First-principles data

DFT (r2SCAN) predicts that tetragonal Sr2Pd4GeBi3 (space group P-4m2) has a unit-cell parameter a of 4.728 angstrom and a cell parameter along the c axis of 10.81 angstrom.

DFT-LDA predicts that the neutral V_Ca defect (next to 9 Ca and 3 Mg) in hexagonal Ca5Mg (space group P-62m) (Mg-rich environment, 36 atoms per supercell) (remark: doubtful: it includes the strain energy of another functional's geometry) has a defect formation enthalpy ΔHf of 1.08 eV.

DFT (r2SCAN) gives the (010) surface of ScTeSe (space group Cmcm) (21.7 Å film) a surface energy σ of 0.53 J m-2.

r²SCAN+rVV10 predicts that a 2D form of CdCl2-type CoCl2 (2 layers thick) has an energy of cleavage of 0.24 J m-2.

DFT (PBEsol) gives monoclinic Cu2SbTe3 (space group Cc) a V/N of 27.4 A^3/atom.

DFT-LDA predicts that a sheet of LiZnCl3 has an E_vac − E_CBM of 3.54 eV.

Stillinger-Weber (force field) predicts that monoclinic Cd2Zn3SeSTe3 (space group Cm) has a V/N of 27.4 A^3/atom.

DFT (PBEsol) gives the (10-10) face of trigonal Ti3Pd4In2 (space group P-3m1) (7.7 Å thick film) a net magnetic moment μ of 0.09 Bohr magnetons per atom.

DFT (r2SCAN) predicts that the Sn_Al defect in tetragonal Co2NiAl (space group P4/mmm) (sublattice concentration 1/8) has a ΔE_sub of 1.58 eV.

DFT (r2SCAN) predicts that tetragonal VNbO4 (space group P-421m) has a formation enthalpy of -2.87 eV atom⁻¹.

LDA (VWN) gives cubic Sc2Zr6SO (space group Fm-3m) (remark: doubtful: it includes the strain energy of another functional's geometry) a ΔH_mix relative to ScZr3O (Pm-3m) and ScZr3S (Pm-3m) of -50.91 meV/atom.

DFT (r2SCAN) gives Zn substituting for In (site 4 of 6) in In3PAs2 (space group Pm) (1 in 12) a unit-cell parameter a of 7.326 angstrom, a unit cell dimension b of 4.231 angstrom, a cell parameter along the c axis of 10.44 angstrom, an average bond length at the dopant site (4 nearest neighbors) of 2.463 angstrom and a change in average atomic volume of -2.100 %.

optPBE-vdW gives the neutral Va_V defect (site 3 of 3) in rhombohedral V5Al2C3 (space group R-3m) (40-atom host supercell) an electronic density of states near the Fermi level (within about 0.4 eV) of 0.488 states/eV per atom.

SOGGA gives the (010) face of monoclinic Sr2Ga2Al (space group C2/m) (4.6 Å thick film) (remark: doubtful: it includes the strain energy of another functional's geometry) a surface energy σ of 0.78 J m-2.

DFT (PBEsol) gives the (100) surface of Y3Pt (space group Pnma) (3.5 Å film) a surface energy σ of 1.25 J m-2.

BEEF-vdW predicts that the neutral V_La defect (next to 3 As, 1 Se and 2 Te) in triclinic La6As3TeSe2 (space group P-1) (36-atom cell, μi = μi(pure element)) (remark: doubtful: it includes the strain energy of another functional's geometry) has a defect formation enthalpy ΔHf of 2.91 eV.

rVV10 predicts that monoclinic Nb2Mo2S3Se5 (space group Cm) has a formation enthalpy of -0.84 eV atom⁻¹.

rMS-RPBEl predicts that the (110) face of tetragonal VRu3Si2 (space group P4/mmm) (8.2 Å thick film) (remark: doubtful) has a work function of 4.55 eV.

HISS predicts that the (010) face of monoclinic AgSn2As3 (space group Cc) (12.8 Å thick film) has an ionization potential of 4.86 eV.

TPSS gives Sc8TaSbS4 (space group Amm2) (remark: doubtful: it includes the strain energy of another functional's geometry) a ΔH_mix relative to Sc4SbS2 (Cmcm) and Sc4TaS2 (Cmcm) of -8.341 meV/atom.

r²SCAN+rVV10 gives tetragonal InAl5 (space group P4/mmm) a V/N of 17.5 A^3/atom.

DFT (r2SCAN) gives the (100) face of tetragonal LaNbPO (space group P4/nmm) (6.0 Å thick film) a surface energy σ of 1.58 J m-2.

BLYP predicts that the P_N defect (site 2 of 4) in monoclinic Sc5Al3N8 (space group P2/m) (sublattice concentration 1/16) (remark: doubtful: it includes the strain energy of another functional's geometry) has a ΔE_sub of 4.11 eV.

EV93 predicts that a 2D form of orthorhombic MgTeMoO6 (space group P21212) (2 layers thick) (remark: doubtful) has a hole effective mass (harmonic mean over directions) of 2.904 m₀.